Computed values

formula	system	method	remark	result
germanium vacancy close to the interface between SiO<sub>2</sub> and Si<sub>0.75</sub>Ge<sub>0.25</sub>(001) strained to the Si lattice constant	6.1 angstroms inside the Si<sub>0.75</sub>Ge<sub>0.25</sub> from interface 2, at a site with 1 Ge and 3 Si bonds	HSE06	one site in one model; one charge is only metastable; a nearby site is lower; a lower state of another sort isn't counted; this method missed its lab check	+1/0 trap level above the Si<sub>0.75</sub>Ge<sub>0.25</sub> valence band edge -0.01 eV; E<sub>c</sub> − E(+1/0), Si<sub>0.75</sub>Ge<sub>0.25</sub> 0.93 eV; thermodynamic transition level ε(+1/0) relative to the valence band maximum of amorphous SiO<sub>2</sub> 4.40 eV; separation between the amorphous SiO<sub>2</sub> conduction-band edge and the +1/0 trap level, E<sub>C</sub> − E<sub>t</sub> 3.08 eV
S on Si's site near the interface of HfO2/SiO2 on Si0.75Ge0.25(001) strained to Si	2.5 Å into the Si0.75Ge0.25 from interface 1, the upper (001) face of Si0.75Ge0.25 against SiO2	HSE06	one site in one model; includes a wider rearrangement of the stack; this method missed its lab check	+2/+1 trap level above the Si<sub>0.75</sub>Ge<sub>0.25</sub> valence band edge 0.03 eV; +1/0 trap level above the Si<sub>0.75</sub>Ge<sub>0.25</sub> valence band edge 0.63 eV